Computed values

product adduct in the gas-phase ligand-exchange reaction of WH(CH₃)₅ with SiH₄ to give WH₂(CH₃)₄ and SiH₃CH₃, spin-zero state by ωB97X-D3(BJ) => MBO(H–Si) for the additional bond between reactants 1 and 2 0.28, Hirshfeld partial charge summed over the first reactant's atoms -0.01 e